Calculated properties

| Crystal | System | Method | Spin-up minus spin-down electron count in the atom's Voronoi cell [electrons] | s-orbital spin population in the atom's PAW sphere [electrons] | p-projected spin magnetization within the atom's PAW sphere [electrons] |
|---|---|---|---|---|---|
| Si | complex of a N substitutional and a Zn substitutional, charge 0, spin 1/2, about Cs symmetry, nucleus: Si with 4 Si at 2.35 to 2.36 Å, 3.84 Å from the atom with the most spin, mean of 2 alike | hybrid DFT (HSE06) | 0.017 | 0.001 | 0.007 |